DFT results

Q: What does HSE give for YLa₅Te₆ (C2/m)?
A: The calculated E_gap is 0.00 eV.

Task: estimate the r²SCAN result for GaMn₃Zr₂ (R-3m).
Answer: elastic stiffness constant C11 190 GPa, elastic stiffness constant C12 28.0 GPa, elastic stiffness constant C13 45.9 GPa, elastic stiffness constant C33 214 GPa, elastic stiffness constant C44 71.2 GPa and elastic stiffness constant C14 3.6 GPa